Within DFT-r2SCAN, the La2RhN3(101) surface (space group Immm) (outermost layer La, subsurface N) is found to have an outer atoms move out from slab middle (La) of -0.18 Å.